DFT results

We ran r²SCAN+rVV10 on Sn3GeTe4 [I4/mmm] and found that its density is 6.62 g/cm3, its energy above the lowest-energy combination of other phases is 190 meV/atom, its E_coh is 3.10 eV per atom and its electronic DOS g(EF) is 0.47 per eV per atom. When Sc2GeS5 [C2/m] is calculated with r²SCAN+rVV10, the calculated lowest direct bandgap is 1.78 eV. We ran r2SCAN meta-GGA on LiTcO3 [R3c, no. 161] and found that its net magnetic moment μ is 0.00 μ_B/atom. When Sr2HfGeO6 [I4122, no. 98] is calculated with HSE06 hybrid DFT, the calculated lowest direct bandgap is 4.42 eV and the calculated SOC-corrected band gap is 4.42 eV. When Sr6C [P-1, no. 2] is calculated with r2SCAN meta-GGA, the ΔEf is -0.06 eV per atom. We ran r²SCAN+rVV10 on Ti4CO2 [R3m, no. 160] and found that its net magnetic moment μ is 0.00 μ_B/atom. When Mn3AlAs3 [C2221, no. 20] is calculated with r²SCAN+rVV10, the net magnetic moment μ is 0.14 μ_B/atom. When B2O2S [C2, no. 5] is calculated with r²SCAN+rVV10, the ΔEf is -1.83 eV per atom. We ran r²SCAN+U on Li2Ni2(SO4)3 [Pbcn, no. 60] and found that its density is 3.11 g/cm3 and its energy above the lowest-energy combination of other phases is 19 meV/atom. We ran r2SCAN meta-GGA on CsRb2AgO(NO3)F [P321, no. 150] (no spin) and found that its density is 4.09 g/cm3 and its E_coh is 3.50 eV per atom. When MgCoC [Pnma, no. 62] is calculated with r2SCAN meta-GGA, the atomic volume is 11.1 Å3/atom. When Cu3InO5 [P2/c, no. 13] is calculated with the learned potential PET-MAD, at its own relaxed structure and not DFT's, the MLIP-relaxed volume is 10.67 Å3/atom, the MLIP formation energy (MLIP-relaxed structures) is -0.943 eV per atom and the machine-learned force field energy above the hull of competing phases at MLFF-optimised geometries is 78 meV/atom.